Computed values

crystal  symmetry  system  functional  work function [eV]
Ca2LaIr  Pnma  (100) surface plane, 3.8 Å film  HSEsol  2.7
Sc2CoSi2  P4/mbm  (100) surface plane, 9.1 Å film  hybrid DFT (HSE06)  3.5
TiIrAl2  -  (100)-oriented film, about 8 Å thick, with Si for the outermost Al  DFT (r2SCAN)  4.2
Mo3Al8  C2/m  (100) surface plane, 9.0 Å film  DFT (r2SCAN)  4.1
Au2Cu3InSn6  P-3m1  (10-10) surface plane, 7.4 Å film  DFT (r2SCAN)  4.5
beta-LiSn  I41/amd  (001) surface, 4.3 Å film  hybrid DFT (HSE06)  4.0
MgPtIn  I4mm  (100) surface plane, 15.6 Å film  r2SCAN+SOC  3.9
Ba2MgAu  -  (110)-oriented film, about 8 Å thick (on the ordered crystal's own axes)  hybrid DFT (HSE06)  2.4
Ti4SnC2Se  P-6m2  (11-20) surface plane, 6.4 Å film  DFT (LDA)  4.0
Au8CuIn2  Immm  (001) surface plane, 11.8 Å film  DFT (PBEsol)  4.7
SrCaAu2Zn2  P-3m1  (11-20) surface plane, 6.8 Å film  DFT (PBEsol)  3.4
Sc3Rh2In3  P-62m  (10-10) surface plane, 6.4 Å film  rMS-RPBEl  3.4